DFT results

Formula; Space group; Case; Functional; Remark; Result
NiAs-type SnAu; -; (10-11) face; RPBE; -; work function 4.29 eV
tetragonal SnAg2Lu2; P4/mbm, No. 127; (111) face; r²SCAN; perhaps lowered by a distortion; surface energy 1.13 J/m²
CaGeF6; Fm-3m; -; r2SCAN+U, scaled to measurement; -; energy of Mn²⁺'s emission from r2SCAN+U 2.53 eV
monoclinic Zn8Cd8Te12Se3S; C2, No. 5; -; HSEsol; -; volume 29.0 Å³ per atom
triclinic K2ZnSbS4H; P-1, No. 2; -; r²SCAN; -; "depth of the self-trapped hole's level 0.93 eV; hole self-trapping energy 0.25 eV"
stumpflite (PtSb); -; (10-10) face; r²SCAN; -; work function 4.61 eV
LiMgPdGa; F-43m; (331) surface; r2SCAN+rVV10; -; surface energy 1.20 J/m²
tetragonal Ga2GeTe; I-42d, No. 122; -; r2SCAN+rVV10; -; magnetic moment 0.00 μB per atom
TiMo7; P4/mmm; (211) surface; r²SCAN; -; surface energy 3.33 J/m²
PrScO3; Pnma; neutral O vacancy; r²SCAN; 4f moments left out; change of the net moment by a vacancy 0.00 μB
triclinic Fe7Si4O16; P-1, No. 2; -; r2SCAN+U; the magnetic order is undecided; "largest atomic moment 4.03 μB; magnetisation 0.08 T; size of the spin polarisation at Fermi level 100 %; lead of parallel spins over the best other order -38 meV per magnetic atom"
monoclinic ordered Hg0.0625Zn0.9375O; Cm, No. 8; -; B3LYP; -; calculated band gap 2.38 eV
triclinic IrHf7O16; P1, No. 1; -; r²SCAN; -; calculated band gap 0.71 eV
hexagonal NiSc6Te2; P-62m, No. 189; (11-20) face; r²SCAN; -; surface energy 0.98 J/m²
tetragonal CoFe4; I4/m, No. 87; -; r²SCAN; -; bulk modulus 186 GPa
orthorhombic ZnV3; Cmmm, No. 65; -; r²SCAN; the magnetic order is undecided; "largest atomic moment 0.56 μB; magnetisation 0.00 T; size of the spin polarisation at Fermi level 0.00 %; lead of parallel spins over the best other order -1 meV per magnetic atom"
HfTaC2; R-3m; dilute Ir solute; r²SCAN; -; "heat of solution of Ir 2.37 eV; heat of solution of Ir at saturation 2.87 eV; change of volume by one atom of Ir -1.4 Å³"
luzonite Ga0.75Al0.25As; -; (100) face; r2SCAN+rVV10; -; surface energy 1.10 J/m²
tetragonal AlZn2AgSe4; I-4, No. 82; -; r2SCAN+rVV10; -; magnetic moment 0.00 μB per atom
rock-salt thulium bismuthide; -; -; r²SCAN; -; "shear modulus 39 GPa; Young's modulus 97 GPa"
BaTiF6; R-3m; -; HSE; -; volume 14.6 Å³ per atom
monoclinic Al2Mn2As; C2/m, No. 12; (11-1) face; r²SCAN; -; surface energy 0.82 J/m²
orthorhombic TiHf2N; Immm, No. 71; (105) face; r²SCAN; -; work function 3.33 eV
B2 ZrRu; Pm-3m; (110) surface; r²SCAN; -; surface energy 2.27 J/m²
monoclinic Sn2Pt2Ba; C2/m, No. 12; -; r²SCAN; -; "density 10.46 g/cm³; energy above competing phases -48 meV/atom; cohesive energy 4.85 eV/atom; states at Fermi level 0.42 per eV per atom"
monoclinic Zr2HfO; C2/c, No. 15; (021) face, slab: large; r²SCAN; -; adsorption energy of F by r2SCAN -3.343 eV
GdPd; Cmcm; -; r²SCAN; -; bulk modulus 85 GPa
triclinic Ag23KS8F8; P1, No. 1; -; HSE; -; calculated least direct gap 1.25 eV
C6ON4; P21/c; (10-2) surface; r2SCAN+rVV10; -; surface energy 0.14 J/m²
scheelite gadolinium vanadate; -; -; a learned potential, on slabs that it relaxed and DFT didn't; -; "mean surface energy of the equilibrium shape, from slabs that a learned potential relaxed and DFT didn't 1.13 J/m²; share of the equilibrium shape on its main form of face, from slabs that a learned potential relaxed and DFT didn't 21 %; flatness of the equilibrium shape, from slabs that a learned potential relaxed and DFT didn't 1.19; elongation of the equilibrium shape, from slabs that a learned potential relaxed and DFT didn't 1; sphericity of the equilibrium shape, from slabs that a learned potential relaxed and DFT didn't 0.953"
monoclinic bismuth antimonate; P21/c, No. 14; (100) face; r2SCAN+rVV10; -; ionization energy 6.59 eV
Nd3Ni3Bi4; I-43d; (321) surface, no spin; r²SCAN; -; surface energy 0.96 J/m²